DFT results

| Compound | Symmetry | System | Theory | Mean electron effective mass [m_e] |
|---|---|---|---|---|
| orthorhombic LaLuS3 | Pnma | - | r²SCAN | 1.15 |
| M-type LuTaO4 | C2/c | -1% biaxial strain in the (001) plane | HSE | 1.43 |
| tetragonal LuBiO4 | I41/amd | - | r²SCAN | 0.23 |
| orthorhombic Cs2ZnClI3 | Immm | lattice parameters set to Cs2CdClI3 values | HSE | 0.48 |
| rhombohedral Mg2LaBiO6 | R3 | - | MS0 | 0.56 |
| orthorhombic Tl2O2ClBr | Pmm2 | - | vdW-DF-C09 | 0.23 |
| monoclinic LuCuSSe | C2/m | - | r²SCAN | 0.94 |
| hexagonal ScAl3C3 | P63/mmc | - | HSE12s | 0.36 |